DFT results

With DFT (r2SCAN), we obtain for SrMgO4 (C2) a harmonic mean of the directional hole effective masses of 1.850 m0.

Calculations on FeNi4Ge3 (P4/mmm) with HSEsol yield a magnetic moment per atom of 0.57 Bohr magnetons per atom.